At the r²SCAN with HSE06 band edges level, ZrVSi on diamond(001) (remark: this method failed its lab check) shows an electron barrier height of 4.00 eV and a hole barrier height of 1.30 eV.

At the r²SCAN with HSE06 band edges level, Fe2CuGe2 on α-Ga2O3(0001) (remark: this method failed its lab check) shows an electron barrier height of 1.55 eV and a hole barrier height of 3.07 eV.

At the r²SCAN+rVV10 with HSE06 band edges level, P63/mmc Ti2AlC(0001)/F-43m CuBr(110) (remark: this method failed a lab check: a barrier's change between two metals on one substrate) shows an electron barrier height of 0.57 eV and a hole barrier height of 1.62 eV.

According to r²SCAN with hybrid band edges, a film of amorphous Ti0.7Mg0.3O1.7 on 4H-SiC (remark: a learned potential made the glass; this method failed a lab check: barrier for electrons) has an electron barrier height of -0.212 eV.

At the r²SCAN+rVV10 with HSE06 band edges level, I4/mmm Gd2BiO2(001)/I41/amd In2S3(001) (remark: this method failed a lab check: a barrier's change between two metals on one substrate; 4f levels left out) shows an electron barrier height of -0.15 eV and a hole barrier height of 2.08 eV.

According to r²SCAN+rVV10 with HSE06 band edges, P42/mnm IrO2(110)/Pnnm PtO2(110) (remark: this method failed a lab check: a barrier's change between two metals on one substrate) has an electron barrier height of 0.68 eV and a hole barrier height of 1.44 eV.

According to r²SCAN+rVV10 with HSE06 band edges, a Ni(111) coating on Hf-terminated SrHfO3(010) has an electron barrier height of 2.74 eV.

According to r²SCAN+rVV10 with HSE06 band edges, a Ba(110) coating on tetragonal zirconia-structured ZrO2(001) has an electron barrier height of 0.65 eV.

At the r²SCAN with HSE06 band edges level, the interface between Sc2Pt and diamond(111) (remark: this method failed its lab check) shows an electron barrier height of 4.18 eV and a hole barrier height of 1.11 eV.

According to r²SCAN+rVV10 with HSE06 band edges, a Cu(001) coating on CaMoO4(112) has an electron barrier height of 0.62 eV.

According to DFT-r2SCAN, Si substituting for In at the Au(001)/InP(001) interface (at a coverage of 1.43 × 10¹⁴ atoms cm⁻²) (remark: a nearly equal site gives another shift; the Fermi level reaches a band edge; an idealized interface; this method failed its lab check on Si and Ge) has an electron Schottky barrier height of -0.18 eV and a p-type Schottky barrier height of 1.21 eV.

At the r²SCAN with HSE06 band edges level, the interface between AuAl2 and AlGaSb2(001) (remark: this method failed a lab check: a barrier's change between two contacts on one III–V crystal; this method failed a lab check: a barrier's change between two nitrides or other such compounds on Si or Ge) shows an electron barrier height of 0.42 eV and a hole barrier height of 0.43 eV.

According to r²SCAN+rVV10 with HSE06 band edges, an Ag(001) coating on Ca-terminated CaZrO3(010) has an electron barrier height of 2.49 eV.

According to r²SCAN+rVV10 with HSE06 band edges, Im-3m Cs(110)/Pna21 ZnGeN2(010) (remark: this method failed a lab check: a barrier's change between two metals on one substrate) has an electron barrier height of 1.19 eV and a hole barrier height of 2.07 eV.

According to r²SCAN+rVV10 with HSE06 band edges, monolayer PdSe2 on In(101) (remark: this method failed a lab check: a barrier's change between two contacts, against spectra) has an electron barrier height of 0.554 eV and a hole barrier height of 1.691 eV.

At the r²SCAN+rVV10 with HSE06 band edges level, Fm-3m ErSb(100)/P-3m1 HfS2(0001) (remark: this method failed a lab check: a barrier's change between two metals on one substrate; 4f levels left out) shows an electron barrier height of 0.24 eV and a hole barrier height of 1.61 eV.

At the r²SCAN with hybrid band edges level, a film of amorphous Si0.1Hf0.9O2 on GaN (remark: a learned potential made the glass; this method failed a lab check: barrier for electrons) shows an electron barrier height of 2.138 eV.

According to r²SCAN+rVV10 with HSE06 band edges, Pnma PtSi(011)/P42/mnm GeO2(100) (remark: this method failed a lab check: a barrier's change between two metals on one substrate) has an electron barrier height of 0.31 eV and a hole barrier height of 3.44 eV.

According to r²SCAN with HSE06 band edges, the interface between HfRh3 and diamond(100) (remark: this method failed its lab check) has an electron barrier height of 4.49 eV and a hole barrier height of 0.81 eV.

At the r²SCAN+rVV10 with HSE06 band edges level, Ir(001) on BiOCl(001) (matlockite structure) shows an electron barrier height of 0.19 eV.

At the r²SCAN+rVV10 with HSE06 band edges level, P-3m1 Ni2In3(0001) on Fm-3m AgCl(111) (remark: this method failed a lab check: a barrier's change between two metals on one substrate) shows an electron barrier height of 0.79 eV and a hole barrier height of 1.57 eV.

According to r²SCAN with HSE06 band edges, the interface between PtSn2 and GaAs(100) (remark: this method failed its lab check) has an electron barrier height of 0.70 eV and a hole barrier height of 0.53 eV.

According to r²SCAN+rVV10 with HSE06 band edges, C2/m NbTe2(20-1)/Pnma MoO3(100) (remark: this method failed a lab check: a barrier's change between two metals on one substrate) has an electron barrier height of 0.29 eV and a hole barrier height of 2.91 eV.

According to r²SCAN with HSE06 band edges, the interface between Pd and AlAs(110) (remark: this method failed a lab check: a barrier's change between two contacts on one III–V crystal; this method failed a lab check: a barrier's change between two nitrides or other such compounds on Si or Ge) has an electron barrier height of 1.04 eV and a hole barrier height of 0.96 eV. In the lab, Pd on AlAs shows a Schottky barrier for electrons of 1 eV (300 K, n-type, highest reported value).

According to r²SCAN+rVV10 with HSE06 band edges, Fm-3m ZrC(100)/Fm-3m SrS(100) (remark: this method failed a lab check: a barrier's change between two metals on one substrate) has an electron barrier height of 1.69 eV and a hole barrier height of 1.73 eV.

At the r²SCAN+rVV10 with HSE06 band edges level, Pm-3m LaSn3(110) on Pca21 HfO2(100) (remark: this method failed a lab check: a barrier's change between two metals on one substrate) shows an electron barrier height of 1.37 eV and a hole barrier height of 4.67 eV.

At the r²SCAN with HSE06 band edges level, the interface between Mo5Si3 and Ge(110) shows an electron barrier height of 0.54 eV and a hole barrier height of 0.11 eV.

At the r²SCAN+rVV10 with HSE06 band edges level, I4/mmm ZrH2(101)/F-43m BAs(111)B (remark: this method failed a lab check: a barrier's change between two metals on one substrate) shows an electron barrier height of 0.97 eV and a hole barrier height of 0.79 eV.

According to r²SCAN+rVV10 with HSE06 band edges, R-3c Ni3C(01-12)/R-3c Ga2O3(10-11) (remark: this method failed a lab check: a barrier's change between two metals on one substrate) has an electron barrier height of 1.13 eV and a hole barrier height of 3.51 eV.

At the r²SCAN with HSE06 band edges level, IrSn on GaN(000-1) (remark: this method failed its lab check) shows an electron barrier height of 1.35 eV and a hole barrier height of 1.81 eV.

According to r²SCAN+rVV10 with HSE06 band edges, P42/mnm IrO2(110) on Pc Ag2ZnSiS4(010) (remark: this method failed a lab check: a barrier's change between two metals on one substrate) has an electron barrier height of 1.92 eV and a hole barrier height of 1.06 eV.

According to r²SCAN+rVV10 with HSE06 band edges, the Ga(010)/single-layer MoS2 contact (remark: this method failed a lab check: a barrier's change between two contacts, against spectra) has an electron barrier height of 0.539 eV and a hole barrier height of 1.539 eV.